First-principles data

KAuC2N2 in R-3, no. 148, substitutional strontium on the potassium site (site 1 of 2), substitution level 1/6
functional: MACE-MPA-0 (machine-learned potential)
substitution energy: -2.14 eV

HgZn3S4 in Pm, no. 6, substitutional arsenic on the sulfur site (site 3 of 4), (010) biaxial strain ε = +2% (a {11-20} plane of the underlying hexagonal structure), substituted fraction 1/16
functional: PBEsol
substitution energy: 2.40 eV

In2Ga4P3As3 in P3m1, no. 156, substitutional magnesium on the indium site (next to 4 As), substitution level 1/6
functional: PET-OMat-S (machine-learned potential)
substitution energy: -0.36 eV

In (indium) in I-43m, no. 217, substitutional lead impurity (site 1 of 4), substitution level 1/29
functional: PBE
substitution energy: -0.03 eV

A15 Nb3Ga in Pm-3n, no. 223, substitutional indium on the gallium site, substitution level 1/8
functional: SevenNet-l3i5 (machine-learned potential)
substitution energy: 0.74 eV

AlGaMgO4 in R3m, no. 160, substitutional silicon on the aluminum site, substitution level 1/4
functional: PW91
remark: doubtful: it includes the strain energy of another functional's geometry
substitution energy: 3.38 eV

GaAlPAs in P3m1, no. 156, substitutional indium on the gallium site (next to 3 As and 1 P), substitution level 1/8
functional: SevenNet-0 (machine-learned potential)
substitution energy: 0.54 eV

Li2MgBi in P4/mmm, no. 123, substitutional antimony on the bismuth site, substitution level 1/8
functional: PBE
substitution energy: -0.29 eV

KNaMg2As2 in Pmm2, no. 25, substitutional silicon on the arsenic site (site 2 of 2), biaxial ε_∥ = -1.5% on (100), doping level 1/8
functional: WC
remark: doubtful: it includes the strain energy of another functional's geometry
substitution energy: 2.45 eV

TaTe2 (tantalum ditelluride) in P6_3/mmc, no. 194, substitutional selenium on the tellurium site, substitution level 1/16
functional: SevenNet-0 (machine-learned potential)
remark: doubtful: it includes the strain energy of another functional's geometry
substitution energy: -0.69 eV

GaAlBAs3 in P3m1, no. 156, substitutional zinc on the gallium site, substitution level 1/9
functional: r²SCAN+D4
substitution energy: 0.69 eV

body-centered cubic tantalum, substitutional scandium impurity, substitution level 1/32
functional: r2SCAN
substitution energy: 0.99 eV

SnSi2Ge3 in P3m1, no. 156, substitutional aluminum on the tin site, substitution level 1/4
functional: PET-OMat-S (machine-learned potential)
substitution energy: -0.28 eV

Ti2InN MAX phase, substitutional oxygen on the nitrogen site, substitution level 1/8
functional: PBEsol
substitution energy: -0.93 eV

SnGeSi14 in P-42m, no. 111, substitutional aluminum on the silicon site (site 1 of 5), substitution level 1/28
functional: PBEsol
remark: doubtful: it includes the strain energy of another functional's geometry
substitution energy: 0.74 eV

ZnNi2O4 in I41/a, Ga substituting for Zn, 1 in 4
functional: PBEsol
substitution energy: -1.02 eV

Y2ScInN4 in P4mm, no. 99, substitutional sulfur on the nitrogen site (next to 4 In, 1 Sc and 1 Y), substitution level 1/16
functional: SevenNet-0+D3(BJ) (machine-learned potential)
substitution energy: 0.52 eV

BiSb3Se2Te4 in Cm, no. 8, substitutional iodine on the tellurium site (site 1 of 4), substitution level 1/12
functional: LDA
remark: doubtful: it includes the strain energy of another functional's geometry
substitution energy: -0.33 eV

In3Ga2P3As2 in Cm, no. 8, substitutional lead on the indium site (site 2 of 3), substitution level 1/9
functional: MACE-MPA-0 (machine-learned potential)
substitution energy: 1.22 eV

GeSi5 in P-1, no. 2, substitutional arsenic on the germanium site, substitution level 1/4
functional: PET-MAD-S 1.6 (machine-learned potential)
substitution energy: 0.17 eV

SnSi4C5 in I-4m2, no. 119, substitutional arsenic on the carbon site (site 3 of 3), substitution level 1/25
functional: PBEsol
remark: doubtful
substitution energy: 2.45 eV

WC-type TaC in P-6m2, O substituting for C, 1 in 18
functional: PBE
substitution energy: -4.05 eV

Al4BAs4Sb in P1, no. 1, substitutional germanium on the aluminum site (site 1 of 4), substitution level 1/12
functional: PET-OMAD-S (machine-learned potential)
substitution energy: 0.71 eV

antiperovskite Ca3PbO in Pm-3m, Cd substituting for Pb, 1 in 8
functional: PBEsol
remark: doubtful
substitution energy: 1.43 eV

ZrTiSe2Te2 in Pm, no. 6, substitutional chlorine on the selenium site (next to 2 Ti and 1 Zr), substitution level 1/8
functional: PBE+D3(BJ)
substitution energy: -0.60 eV

TiSnF8 in Cmmm, no. 65, substitutional lead on the titanium site, substitution level 1/4
functional: PBE+D3(BJ)
remark: doubtful
substitution energy: 7.21 eV

Zr2NbMoN4 in Pmm2, Ta substituting for Nb, 1 in 4
functional: LDA
substitution energy: 0.18 eV

B32 LiZn, substitutional cadmium on the zinc site, substitution level 1/16
functional: LDA
substitution energy: 0.00 eV

WMoSeTe3 in P3m1, no. 156, substitutional niobium on the tungsten site, substitution level 1/4
functional: rev-vdW-DF2
substitution energy: -1.01 eV

Ga2SbBi in I-42d, no. 122, substitutional tellurium on the bismuth site, substitution level 1/8
functional: PET-OMat-S (machine-learned potential)
substitution energy: -0.51 eV

Cs2ReCl6 (cesium hexachlororhenate) in Fm-3m, no. 225, substitutional selenium on the chlorine site, substitution level 1/24
functional: LDA
remark: doubtful: it includes the strain energy of another functional's geometry
substitution energy: 2.09 eV

YSc2Ga2N5 in R-3m, no. 166, substitutional cadmium on the gallium site, substitution level 1/6
functional: r²SCAN+SOC
remark: doubtful: it includes the strain energy of another functional's geometry
substitution energy: 2.60 eV